First-principles data

LDA run on ordered PbHgS0.5Te1.5 in #12 finished: density of states within about 0.2 eV of the Fermi level = 0.252 states/eV per atom
SCAN+rVV10 run on CoCuBi3 in #186 finished: density of states within about 0.2 eV of the Fermi level = 0.764 states/eV per atom
r2SCAN run on Nb2Ru3 in #139 finished: density of states within about 0.2 eV of the Fermi level = 0.703 states/eV per atom
WC run on TaPd in P4/nmm finished: density of states within about 0.2 eV of the Fermi level = 0.560 states/eV per atom, mean Fermi velocity = 4.446 10⁵ m/s
LDA run on Ba2Li6In in #164, -1.5% strain applied along the [0001] axis (remark: doubtful: the k-mesh, or the interpolation on it, may be too coarse) finished: density of states within about 0.2 eV of the Fermi level = 0.677 states/eV per atom, energy relative to the unstrained cell = 0.284 meV/atom, uniaxial stress, positive in tension = -0.169 GPa
mBEEF run on PtTi2Se2Te4 in #187, fixed PtMo2Se2Te4 cell finished: density of states within about 0.2 eV of the Fermi level = 0.558 states/eV per atom
LDA run on Ni3Si in Pm-3m, +2% biaxial strain in the (110) plane, other dimensions held finished: density of states within about 0.2 eV of the Fermi level = 0.555 states/eV per atom, mean Fermi velocity = 1.477 10⁵ m/s, energy relative to the unstrained cell = 14.35 meV/atom, mean in-plane stress, positive in tension = 10.82 GPa
PBEsol run on platinum (Pt) in #229 finished: density of states within about 0.2 eV of the Fermi level = 0.970 states/eV per atom, mean Fermi velocity = 6.707 10⁵ m/s
PBEsol run on Ta2AlC MAX phase in P63/mmc, at 10 GPa finished: density of states within about 0.2 eV of the Fermi level = 0.318 states/eV per atom
PBEsol+SOC run on CaReSb2 in P4/nmm, on the lattice of CaMnSb2 finished: density of states within about 0.2 eV of the Fermi level = 0.675 states/eV per atom
r2SCAN+SOC run on Nb2NiPt in Pmm2, at 2 GPa finished: density of states within about 0.2 eV of the Fermi level = 0.961 states/eV per atom, mean Fermi velocity = 3.305 10⁵ m/s
LAK run on Sr2FeCuP2 in #187 (remark: not the ground state) finished: density of states within about 0.2 eV of the Fermi level = 0.349 states/eV per atom, spin polarisation near the Fermi level = -86.51 %, largest spin moment on one atom = 3.107 μB